freestanding (110)-oriented monoclinic HfO2 (P21/c) thin film with a thickness of 16 cation layers, uncovered surfaces; r2SCAN+rVV10 (remark: not checked against measurements); spacing between cation layers 7 and 8 (counted from the surface, mean of both faces): 1.500 Å; spacing between cation layers 8 and 9 (counted from the surface, mean of both faces): 2.104 Å